DFT-HSE06 run on Os3As2S4 (P21/c, monoclinic) finished: calculated E_g = 1.39 eV
DFT-r2SCAN run on samarium indium sulfide (Sm3InS6) (Pnnm, orthorhombic) finished: calculated density = 5.60 g/cm^3, formation energy with respect to competing phases = 20 meV/atom
an optimally tuned hybrid (PBE-based) run on barium lutetium copper sulfide (BaLuCuS3) (Cmcm, orthorhombic) finished: tuned short-range Fock exchange fraction α = 32.1 %, spread of the Wannier function used for tuning = 2.41 Å²
DFT-r2SCAN run on lithium tungsten oxide (Li4WO5) (C2/c, monoclinic), (001)-oriented surface finished: E_surf = 0.59 J/m²
DFT-r2SCAN run on intermetallic WPd8 (I4/mmm, tetragonal) finished: calculated density = 12.85 g/cm^3, formation energy with respect to competing phases = -57 meV/atom, energy of cohesion = 4.64 eV atom⁻¹, DOS(E_F) = 0.65 per eV per atom
DFT-r2SCAN run on scandium vanadium nitride (ScV2N) (P4/nmm, tetragonal) finished: K_0 = 158 GPa
DFT-r2SCAN run on magnesium palladium sulfide (MgPd3S4) (I4/mmm, tetragonal) finished: formation enthalpy = -0.58 eV atom⁻¹
DFT-r2SCAN run on Sr3MgGe5O14 (10-10) surface (P321, trigonal) finished: ionization energy = 6.46 eV